Q: What does r2SCAN meta-GGA give for NaLi₃HfS₄ (P4̄3m, #215)?
A: The E_f is -1.54 eV atom⁻¹.

Q: What does r2SCAN meta-GGA give for Al5AsSb4 (I-4m2)?
A: The E_f is -0.32 eV atom⁻¹.